Simulation summary

We ran r2SCAN+rVV10 on the La-Pt-Ni-Pd compound La4PtNi2Pd in Pmm2 and found that its DOS near EF (about ±0.2 eV) is 0.761 states/eV per atom. We ran DFT-HSE06 on the Fe-Co-Pd compound Fe2Co2Pd3 in R3m (+2.4% biaxial strain in the (0001) plane, other dimensions held) and found that its DOS near EF (about ±0.2 eV) is 0.395 states/eV per atom, its spin polarization near EF is -39.75 % and its largest local magnetic moment (spin contribution) is 3.413 Bohr magnetons. We ran DFT-r2SCAN on SrZn2InGe in I4mm and found that its DOS near EF (about ±0.2 eV) is 0.211 states/eV per atom. When Sc2PAs in R-3m is calculated with DFT (LDA), the DOS near EF (about ±0.2 eV) is 0.144 states/eV per atom. We ran WC on CrAu5As in P4/mmm (remark: not the ground state) and found that its DOS near EF (about ±0.2 eV) is 0.507 states/eV per atom, its spin polarization near EF is 16.47 % and its largest local magnetic moment (spin contribution) is 3.633 Bohr magnetons. When BaIr2Ga5 in Immm (on the lattice of BaNi2Ga5) is calculated with DFT-HSE06, the DOS near EF (about ±0.2 eV) is 0.349 states/eV per atom. We ran DFT (LDA) on IrGeTe4 in P2/m (on the lattice of IrSnTe4) and found that its DOS near EF (about ±0.2 eV) is 0.453 states/eV per atom. We ran DFT (LDA) on LuTe (lutetium monotelluride) in P-6m2 and found that its DOS near EF (about ±0.2 eV) is 0.983 states/eV per atom and its average Fermi velocity is 3.786 10⁵ m/s. We ran PBEsol+SOC on the lead copper platinum oxide PbCuPt2O6 in Cmmm (on the lattice of PbPdPt2O6) (remark: doubtful: the average over energy may be far from the value at the Fermi level itself, and can even change the other way) and found that its DOS near EF (about ±0.2 eV) is 0.523 states/eV per atom. We ran DFT (LDA) on VN4 in P-1 (remark: not the ground state) and found that its DOS near EF (about ±0.2 eV) is 0.434 states/eV per atom, its spin polarization near EF is 15.95 % and its largest local magnetic moment (spin contribution) is 1.409 Bohr magnetons. We ran DFT-r2SCAN on the Re-Ir compound Re3Ir in Pm-3m (remark: doubtful) and found that its DOS near EF (about ±0.2 eV) is 0.696 states/eV per atom and its C12 is 305.2 GPa. When Nb2V3N5 in P-6m2 is calculated with DFT-PBEsol, the DOS near EF (about ±0.2 eV) is 0.174 states/eV per atom. We ran PBEsol+D3(BJ) on the Ba-Ca-Bi compound BaCaBi in P4/nmm (on the lattice of BaCaSb) and found that its DOS near EF (about ±0.2 eV) is 1.544 states/eV per atom, its C11 is 49.27 GPa, its C12 is 32.17 GPa, its C13 is 27.19 GPa, its C33 is 74.99 GPa and its C44 is -25.96 GPa. When SrWF6 in Fm-3m (started as Fm-3m) is calculated with vdW-DF-cx (remark: doubtful: the average over energy may be far from the value at the Fermi level itself, and can even change the other way), the DOS near EF (about ±0.2 eV) is 1.967 states/eV per atom. We ran DFT-PBEsol on the Ca-Pt-In compound Ca2Pt2In in C2/c (+1.5% biaxial strain in the (100) plane, other dimensions held) and found that its DOS near EF (about ±0.2 eV) is 0.362 states/eV per atom, its total energy per atom referenced to zero strain is 5.163 meV per atom and its average in-plane normal stress (+ tensile, − compressive) is 2.400 GPa. We ran DFT-PBEsol on the palladium germanide Pd2Ge in P4/nmm (+1.2% biaxial strain in the (001) plane) and found that its DOS near EF (about ±0.2 eV) is 0.193 states/eV per atom, its total energy per atom referenced to zero strain is 3.222 meV per atom and its average in-plane normal stress (+ tensile, − compressive) is 2.835 GPa. We ran DFT-r2SCAN on the Co-Pd-Ni compound Co5Pd4Ni in P3m1 and found that its DOS near EF (about ±0.2 eV) is 0.822 states/eV per atom, its spin polarization near EF is -69.58 % and its largest local magnetic moment (spin contribution) is 2.212 Bohr magnetons. We ran MS1 on Ce2GeCl2 in P-3m1 (at 4 GPa) and found that its DOS near EF (about ±0.2 eV) is 0.821 states/eV per atom, its spin polarization near EF is 95.00 % and its largest local magnetic moment (spin contribution) is 0.885 Bohr magnetons. We ran DFT-r2SCAN on the Ru-Rh compound RuRh in P-3m1 (+3% uniaxial strain along [11-20], other dimensions held) and found that its DOS near EF (about ±0.2 eV) is 1.220 states/eV per atom, its total energy per atom referenced to zero strain is 18.04 meV per atom and its uniaxial normal stress (compression negative) is 13.82 GPa. When MoBr3 (molybdenum(III) bromide) in Pm-3m is calculated with DFT-PBEsol (remark: not the ground state; doubtful), the DOS near EF (about ±0.2 eV) is 1.084 states/eV per atom, the average Fermi velocity is 2.622 10⁵ m/s and the largest local magnetic moment (spin contribution) is 1.964 Bohr magnetons. When the iron cobalt nickel silicide Fe2Co5Ni2Si in P4/mmm is calculated with DFT (LDA), the DOS near EF (about ±0.2 eV) is 1.821 states/eV per atom. When MgCuSSe in R3m is calculated with DFT-r2SCAN, the DOS near EF (about ±0.2 eV) is 0.610 states/eV per atom. We ran PBEsol+SOC on the cesium europium telluride CsEuTe2 in P63/mmc (+1.2% uniaxial strain along [0001]) and found that its DOS near EF (about ±0.2 eV) is 1.411 states/eV per atom, its largest local magnetic moment (spin contribution) is 6.315 Bohr magnetons and its largest orbital moment magnitude on any atom is 0.629 Bohr magnetons. We ran v2-sregTM on Rb3RhO4 in I4/mmm (-2% uniaxial strain along [100]) and found that its DOS near EF (about ±0.2 eV) is 0.334 states/eV per atom, its spin polarization near EF is 99.44 % and its largest local magnetic moment (spin contribution) is 0.913 Bohr magnetons. We ran MS0 on anti-CdI2-type dititanium monoxide in P-3m1 (-3% uniaxial strain along [1-100], other dimensions held) and found that its DOS near EF (about ±0.2 eV) is 0.324 states/eV per atom, its average Fermi velocity is 4.303 10⁵ m/s, its total energy per atom referenced to zero strain is 14.06 meV per atom and its uniaxial normal stress (compression negative) is -12.15 GPa. We ran DFT-PBEsol on Sc5PtAu4 in P4/mmm and found that its DOS near EF (about ±0.2 eV) is 0.770 states/eV per atom. When the Rh-Ni compound Rh2Ni in C2/m is calculated with DFT-r2SCAN, the DOS near EF (about ±0.2 eV) is 1.187 states/eV per atom, the spin polarization near EF is -10.70 % and the largest local magnetic moment (spin contribution) is 0.882 Bohr magnetons. When the zirconium ruthenium silicide Zr4RuSi4 in C2/m (+3.6% shear strain between [010] and [001]) is calculated with DFT-r2SCAN, the DOS near EF (about ±0.2 eV) is 0.431 states/eV per atom, the total energy per atom referenced to zero strain is 10.31 meV per atom and the shear stress τ is 5.361 GPa. We ran optB88-vdW on Hf2Ir2Co2InGa in P-4m2 and found that its DOS near EF (about ±0.2 eV) is 0.607 states/eV per atom. When Cu4SrCS in P-6m2 is calculated with DFT-r2SCAN, the DOS near EF (about ±0.2 eV) is 0.211 states/eV per atom. We ran LAK on the La-Ir-Ga compound LaIrGa5 in P4/mmm and found that its DOS near EF (about ±0.2 eV) is 0.274 states/eV per atom. We ran rSCAN on the thallium iridium chromium oxide TlIrCrO6 in P312 (remark: doubtful) and found that its DOS near EF (about ±0.2 eV) is 0.317 states/eV per atom and its largest local magnetic moment (spin contribution) is 2.339 Bohr magnetons.